With r2SCAN+rVV10, we obtain for CrV2Te3 [Cmcm] (remark: the magnetic order is undecided) a total magnetic moment per atom of 0.0 Bohr magnetons per atom.
With r²SCAN, we obtain for MgB16N16 [P3m1] a total magnetic moment per atom of 0.0 Bohr magnetons per atom.
Calculations on SrLaAgHgO4 [P2/m] with r²SCAN yield a total magnetic moment per atom of 0.0 Bohr magnetons per atom.
Calculations on CuRhTe4 [P2/m] with r2SCAN+D4 yield a total magnetic moment per atom of 0.0 Bohr magnetons per atom.
With HSE, we obtain for GaNb3O9 [Pmc21] a total magnetic moment per atom of 0.0 Bohr magnetons per atom.
With r²SCAN, we obtain for NaLiTlMgSbSe4 [P63mc] a total magnetic moment per atom of 0.0 Bohr magnetons per atom.
With r²SCAN, we obtain for GdSc15O24 [P1] (remark: the magnetic order is undecided) a total magnetic moment per atom of 0.2 Bohr magnetons per atom.
With GGA-PBEsol, we obtain for BaLaZr3Os2SnS [P4/nmm] a total magnetic moment per atom of 0.0 Bohr magnetons per atom.
With HSE06+D3, we obtain for LaCu3S3 [R-3] a total magnetic moment per atom of 0.0 Bohr magnetons per atom.
With r2SCAN+rVV10, we obtain for TmLuO2(O2) [P21/m] (remark: 4f moments left out) a total magnetic moment per atom of 0.0 Bohr magnetons per atom.
Calculations on Si3C2N6 [R-3c] with HSE yield a total magnetic moment per atom of 0.0 Bohr magnetons per atom.
With r²SCAN, we obtain for TiSiN2 [Pmma] a total magnetic moment per atom of 0.0 Bohr magnetons per atom.
Calculations on CsHf4N5 [R-3m] with r²SCAN yield a total magnetic moment per atom of 0.0 Bohr magnetons per atom.
With r²SCAN, we obtain for Ti2CN [R-3m] a total magnetic moment per atom of 0.0 Bohr magnetons per atom.
With HSE06+D3, we obtain for CaLaPTe [R3m] a total magnetic moment per atom of 0.0 Bohr magnetons per atom.
Calculations on K2VO(P2O7) [P4bm] with r2SCAN+U (remark: the magnetic order is undecided) yield a total magnetic moment per atom of 0.0 Bohr magnetons per atom.
With r2SCAN+rVV10, we obtain for MoHg7As6P6O [P1] a total magnetic moment per atom of 0.0 Bohr magnetons per atom.
With r²SCAN, we obtain for Sc3HfZrCN4 [P63mc] a total magnetic moment per atom of 0.0 Bohr magnetons per atom.
With r²SCAN, we obtain for TmAgGe [P-62m] (remark: 4f moments left out) a total magnetic moment per atom of 0.0 Bohr magnetons per atom.
Calculations on Na3Ba3Ca3ScB6N12 [R3m] with r²SCAN yield a total magnetic moment per atom of 0.0 Bohr magnetons per atom.
Calculations on Cu4Te5Se [Pmmn] with r2SCAN+rVV10 yield a total magnetic moment per atom of 0.0 Bohr magnetons per atom.
Calculations on GdSeI [Pmmn] with r2SCAN+rVV10 yield a total magnetic moment per atom of 0.0 Bohr magnetons per atom.
With r2SCAN+rVV10, we obtain for Cd7I12 [P2/m] a total magnetic moment per atom of 0.0 Bohr magnetons per atom.
With r²SCAN, we obtain for K3PtHS2O6Cl2 [Cmc21] a total magnetic moment per atom of 0.0 Bohr magnetons per atom.